Computed values

- Y5PtZn4 (space group P4/mmm), (101) surface, 3.5 Å film: r2SCAN density of states within about 0.2 eV of the Fermi energy 1.327 states/eV per atom
- ScSnTe (space group P4/nmm, tetragonal): r²SCAN+SOC density of states within about 0.2 eV of the Fermi energy 0.463 states/eV per atom
- SrLa₂ (space group I4/mmm, tetragonal): WC density of states within about 0.2 eV of the Fermi energy 1.286 states/eV per atom, Fermi velocity averaged over the Fermi surface 2.736 10⁵ m/s
- MoRu₂Ni, thin film exposing the (100) face, film thickness ca. 8 Å, Miller–Bravais indices {11-20} in the underlying hexagonal lattice: optB88-vdW density of states within about 0.2 eV of the Fermi energy 1.223 states/eV per atom